Task: estimate the r²SCAN result for Rb<sub>2</sub>MgFeH<sub>6</sub> (No. 164).
Answer: distance to the next valence band 0.00 eV

Q: What does r²SCAN give for Sr<sub>2</sub>PtSnO<sub>6</sub> (No. 14)?
A: The distance to the next valence band is 0.00 eV.